According to HSE06 ΔSCF on r2SCAN+rVV10 geometries, a surface O atom (bonded to 2 Si; 1.1 Å below the surface's top heavy atom; one of 5 alike) of α-quartz SiO2(10-10) with 7.6 vicinal silanols per nm² (remark: its lab check passed, but had no case like this) has an O 1s core ionization energy (vacuum-level reference, calibrated using one measured peak) of 538.23 eV and an oxygen 1s core-electron binding energy shift (ΔCEBE) from the same level in the substrate of 0.14 eV.